Computed values

orthorhombic UNi$_{2}$SiC [Cmcm] by r2SCAN meta-GGA → average partial charge on uranium by Bader partitioning 1.81 e, average partial charge on nickel by Bader partitioning -0.24 e, average partial charge on silicon by Bader partitioning 0.10 e, average partial charge on carbon by Bader partitioning -1.42 e
tetragonal Pd$_{3}$Ga [I4/mcm] by r2SCAN meta-GGA → average partial charge on palladium by Bader partitioning -0.24 e, average partial charge on gallium by Bader partitioning 0.72 e
cubic VMo$_{3}$ [Fm$\bar{3}$m] by r2SCAN meta-GGA → average partial charge on vanadium by Bader partitioning 0.74 e, average partial charge on molybdenum by Bader partitioning -0.25 e
TbAg₂In [Fm3̄m, cubic] by r2SCAN meta-GGA → average partial charge on terbium by Bader partitioning 1.53 e, average partial charge on silver by Bader partitioning -0.72 e, average partial charge on indium by Bader partitioning -0.10 e
trigonal Np$_{2}$AsON [P3m1] by r2SCAN meta-GGA → average partial charge on neptunium by Bader partitioning 2.04 e, average partial charge on arsenic by Bader partitioning -1.26 e, average partial charge on oxygen by Bader partitioning -1.28 e, average partial charge on nitrogen by Bader partitioning -1.54 e
monoclinic arsenic dioxide [C2/c] by r2SCAN meta-GGA → average partial charge on arsenic by Bader partitioning 2.40 e, average partial charge on oxygen by Bader partitioning -1.20 e
USb [Pm-3m] by r2SCAN+rVV10 → average partial charge on uranium by Bader partitioning 1.13 e, average partial charge on antimony by Bader partitioning -1.13 e
orthorhombic Ru$_{6}$ZnSi$_{5}$ [Immm] by r2SCAN meta-GGA → average partial charge on ruthenium by Bader partitioning -0.75 e, average partial charge on zinc by Bader partitioning 0.53 e, average partial charge on silicon by Bader partitioning 0.80 e
orthorhombic CrCoP$_{2}$ [Pmn2$_{1}$] by r2SCAN meta-GGA → average partial charge on chromium by Bader partitioning 0.98 e, average partial charge on cobalt by Bader partitioning 0.21 e, average partial charge on phosphorus by Bader partitioning -0.60 e
monoclinic lithium chromate(V) [Pc] by r2SCAN+U → average partial charge on lithium by Bader partitioning 0.90 e, average partial charge on chromium by Bader partitioning 2.10 e, average partial charge on oxygen by Bader partitioning -1.20 e
monoclinic LiAsTe$_{2}$ [Cc] by r2SCAN+rVV10 → average partial charge on lithium by Bader partitioning 0.89 e, average partial charge on arsenic by Bader partitioning 0.07 e, average partial charge on tellurium by Bader partitioning -0.48 e
monoclinic cobalt(II) thiocyanate [C2/m] by r2SCAN+rVV10 → average partial charge on cobalt by Bader partitioning 1.20 e, average partial charge on carbon by Bader partitioning 0.61 e, average partial charge on nitrogen by Bader partitioning -1.40 e, average partial charge on sulfur by Bader partitioning 0.19 e
Y2Pt5Cu2Ga [P4/mbm] by r2SCAN meta-GGA → average partial charge on yttrium by Bader partitioning 1.85 e, average partial charge on platinum by Bader partitioning -0.87 e, average partial charge on copper by Bader partitioning 0.04 e, average partial charge on gallium by Bader partitioning 0.60 e
trigonal Y$_{2}$ZrRh$_{3}$ [P$\bar{3}$m1] by r2SCAN meta-GGA → average partial charge on yttrium by Bader partitioning 1.61 e, average partial charge on zirconium by Bader partitioning 1.59 e, average partial charge on rhodium by Bader partitioning -1.61 e
YFe2BC [Cmcm] by r2SCAN meta-GGA → average partial charge on yttrium by Bader partitioning 1.81 e, average partial charge on iron by Bader partitioning 0.33 e, average partial charge on boron by Bader partitioning -0.92 e, average partial charge on carbon by Bader partitioning -1.55 e
tetragonal K$_{2}$IF [P4/nmm] by r2SCAN+rVV10 → average partial charge on potassium by Bader partitioning 0.85 e, average partial charge on iodine by Bader partitioning -0.81 e, average partial charge on fluorine by Bader partitioning -0.88 e
Na2CdIrCl8 [P2/m] by r2SCAN+rVV10 → average partial charge on sodium by Bader partitioning 0.88 e, average partial charge on cadmium by Bader partitioning 1.21 e, average partial charge on iridium by Bader partitioning 1.28 e, average partial charge on chlorine by Bader partitioning -0.53 e
tetragonal BaAgTe$_{2}$Se$_{4}$ [I$\bar{4}$2m] by r2SCAN+rVV10 → average partial charge on silver by Bader partitioning 0.32 e, average partial charge on barium by Bader partitioning 1.49 e, average partial charge on tellurium by Bader partitioning 0.38 e, average partial charge on selenium by Bader partitioning -0.64 e
monoclinic K$_{2}$PuSnTe$_{4}$ [P2/m] by r2SCAN+rVV10 → average partial charge on potassium by Bader partitioning 0.79 e, average partial charge on plutonium by Bader partitioning 1.60 e, average partial charge on tin by Bader partitioning 0.83 e, average partial charge on tellurium by Bader partitioning -1.00 e
orthorhombic LiBaBiS$_{3}$ [Pnma] by r2SCAN meta-GGA → average partial charge on lithium by Bader partitioning 0.87 e, average partial charge on barium by Bader partitioning 1.51 e, average partial charge on bismuth by Bader partitioning 1.36 e, average partial charge on sulfur by Bader partitioning -1.25 e
Gd3Sn7 [Cmmm] by r2SCAN meta-GGA → average partial charge on gadolinium by Bader partitioning 1.38 e, average partial charge on tin by Bader partitioning -0.59 e
rhombohedral ZrTi$_{3}$Se$_{6}$ [R$\bar{3}$] by r2SCAN meta-GGA → average partial charge on zirconium by Bader partitioning 1.85 e, average partial charge on titanium by Bader partitioning 1.57 e, average partial charge on selenium by Bader partitioning -1.09 e
Eu5O4(SeO3)2I3 [C2/m] by r2SCAN meta-GGA → average partial charge on europium by Bader partitioning 2.04 e, average partial charge on selenium by Bader partitioning 2.07 e, average partial charge on iodine by Bader partitioning -0.57 e, average partial charge on oxygen by Bader partitioning -1.26 e
Sc3Mg2Cu3 [Immm] by r2SCAN meta-GGA → average partial charge on scandium by Bader partitioning 1.44 e, average partial charge on magnesium by Bader partitioning 0.54 e, average partial charge on copper by Bader partitioning -1.80 e